DFT results

Compound; System; Method; Remark; Result
gas-phase reaction Zr(MeCp)2Me(OMe) + HF → Zr(MeCp)2F(OMe) + CH4; -; transition-state theory on r2SCAN-D4//PBE0-D3(BJ); "not checked against measurements; the reactants first form a complex; the barrier from the reactants' complex may be much higher"; "log10 of the rate per molecule in s⁻¹ at a co-reactant partial pressure of 100 Pa and 200 °C 3.7; log10 of the rate per molecule in s⁻¹ at a co-reactant partial pressure of 100 Pa and 300 °C 3.5; log10 of the rate per molecule in s⁻¹ at a co-reactant partial pressure of 100 Pa and 400 °C 3.3"
gas-phase reaction Rh(acnac)3 + NH3 → Rh(NH2)(acnac)2 + Hacnac; acnac: 4-methylamino-3-penten-2-onato; transition-state theory on ωB97M(2)//PBE0-D3(BJ); "not checked against measurements; the saddle lies below the separated products; the barrier from the reactants' complex may be much higher"; "log10 of the rate per molecule in s⁻¹ at a co-reactant partial pressure of 100 Pa and 200 °C -7.3; log10 of the rate per molecule in s⁻¹ at a co-reactant partial pressure of 100 Pa and 300 °C -4.2; log10 of the rate per molecule in s⁻¹ at a co-reactant partial pressure of 100 Pa and 400 °C -2.7"
gas-phase reaction TiMe4 + HF → TiMe3F + CH4; -; transition-state theory on r2SCAN-D4//PBE0-D3(BJ); "not checked against measurements; the reactants first form a complex; the barrier from the reactants' complex may be much higher"; "log10 of the rate per molecule in s⁻¹ at a co-reactant partial pressure of 100 Pa and 200 °C 4.8; log10 of the rate per molecule in s⁻¹ at a co-reactant partial pressure of 100 Pa and 300 °C 4.6; log10 of the rate per molecule in s⁻¹ at a co-reactant partial pressure of 100 Pa and 400 °C 4.4"
gas-phase reaction Ti(OEt)4 + H2S → Ti(OEt)3(SH) + EtOH; -; transition-state theory on ωB97M-V//PBE0-D3(BJ); "not checked against measurements; the saddle lies below the separated products; the barrier from the reactants' complex may be much higher"; "log10 of the rate per molecule in s⁻¹ at a co-reactant partial pressure of 100 Pa and 200 °C -2.0; log10 of the rate per molecule in s⁻¹ at a co-reactant partial pressure of 100 Pa and 300 °C -1.4; log10 of the rate per molecule in s⁻¹ at a co-reactant partial pressure of 100 Pa and 400 °C -0.9"
the gas-phase reaction SnMe(NMe2)3 + NH3 → SnMe(NH2)(NMe2)2 + HNMe2; -; transition-state theory on ωB97M-V//PBE0-D3(BJ); "not checked against measurements; the barrier from the reactants' complex may be much higher"; "log10 of the rate per molecule in s⁻¹ at a co-reactant partial pressure of 100 Pa and 200 °C -3.6; log10 of the rate per molecule in s⁻¹ at a co-reactant partial pressure of 100 Pa and 300 °C -2.5; log10 of the rate per molecule in s⁻¹ at a co-reactant partial pressure of 100 Pa and 400 °C -1.8"
gas-phase reaction Si(nPr)Cl3 + NH3 → SiCl3(NH2) + C3H8; -; transition-state theory on ωB97M(2)//PBE0-D3(BJ); "not checked against measurements; the barrier from the reactants' complex may be much higher"; "log10 of the rate per molecule in s⁻¹ at a co-reactant partial pressure of 100 Pa and 200 °C -21.7; log10 of the rate per molecule in s⁻¹ at a co-reactant partial pressure of 100 Pa and 300 °C -17.5; log10 of the rate per molecule in s⁻¹ at a co-reactant partial pressure of 100 Pa and 400 °C -14.5"
the gas-phase reaction Ru(MeCp)(dmpd) + H2 → Ru(dmpd)H + MeCpH; dmpd: 2,4-dimethylpentadienyl; transition-state theory on ωB97M(2)//PBE0-D3(BJ); "not checked against measurements; the saddle lies below the separated products; oxidative addition wasn't searched"; "log10 of the rate per molecule in s⁻¹ at a co-reactant partial pressure of 100 Pa and 200 °C -25.7; log10 of the rate per molecule in s⁻¹ at a co-reactant partial pressure of 100 Pa and 300 °C -19.4; log10 of the rate per molecule in s⁻¹ at a co-reactant partial pressure of 100 Pa and 400 °C -15.0"
the gas-phase reaction Zn(OtBu)2 + HF → ZnF(OtBu) + tBuOH; -; transition-state theory on r2SCAN-D4//PBE0-D3(BJ); "not checked against measurements; the saddle lies below the separated products; the reactants first form a complex; the barrier from the reactants' complex may be much higher; at the collision or kT/h limit"; "log10 of the rate per molecule in s⁻¹ at a co-reactant partial pressure of 100 Pa and 300 °C 6.9; log10 of the rate per molecule in s⁻¹ at a co-reactant partial pressure of 100 Pa and 400 °C 6.9"